compound & case & theory & result \\
\hline
reactant complex of the gas-phase addition Nb((CH3)3CN)(N(CH3)2)3 + BH3 → NbH(BH2NC(CH3)3)(N(CH3)2)3 & spin-zero state & ωB97X-D3(BJ) & entropy at 298 K and 1 bar relative to the separated reactants -164.0 J/(mol K); Nb-B distance (additional bond between the two reactants) 2.42 Å; Nb-B Mayer bond order (additional bond between the two reactants) 0.28; Nb-H distance (additional bond between the two reactants) 2.38 Å; Nb-H Mayer bond order (additional bond between the two reactants) 0.14; N-B distance (additional bond between the two reactants) 1.55 Å \\
pre-reactive complex for gas-phase ligand exchange between HfHCl$_3$ and BH$_3$ to form HfH$_2$Cl$_2$ and BH$_2$Cl & spin-zero state & ωB97X-D3(BJ) & entropy at 298 K and 1 bar relative to the separated reactants -151.4 J/(mol K); Hf-B distance (additional bond between the two reactants) 2.28 Å; Hf-B Mayer bond order (additional bond between the two reactants) 0.59; Hf-H distance (additional bond between the two reactants) 2.11 Å; Hf-H Mayer bond order (additional bond between the two reactants) 0.29; H-B distance (additional bond between the two reactants) 1.25 Å \\
product complex of the gas-phase protolysis Nb((CH3)3CN)(N(CH3)2)3 + CH3CH(CH3)OH → Nb(CH3CH(CH3)O)((CH3)3CN)(N(CH3)2)2 + HN(CH3)2 & spin-zero state & ωB97X-D3(BJ) & entropy at 298 K and 1 bar relative to the separated reactants -192.0 J/(mol K); total Hirshfeld charge on the first reactant's atoms 0.14 e \\
the product complex of the gas-phase silylation Ir(EtCp)(CO)2 + SiH4 → Ir(SiH3)(CO)2 + EtCpH & singlet; EtCpH: 1-ethylcyclopentadiene & ωB97X-D3(BJ) & entropy at 298 K and 1 bar relative to the separated reactants -162.4 J/(mol K); total Hirshfeld charge on the first reactant's atoms 0.11 e \\
intermediate of the gas-phase reaction RuCp2 + Si(NH2)(OSiH3)3 → Ru(NH2)Cp + Si(OSiH3)3(cyclo[CHCHCHCHCH]) & singlet, with both the old and the new bonds; second reactant: a molecular model of an amino group on oxide; surface modeled: silicon oxynitride & ωB97X-D3(BJ) & entropy at 298 K and 1 bar relative to the separated reactants -227.1 J/(mol K); total Hirshfeld charge on the first reactant's atoms 0.35 e \\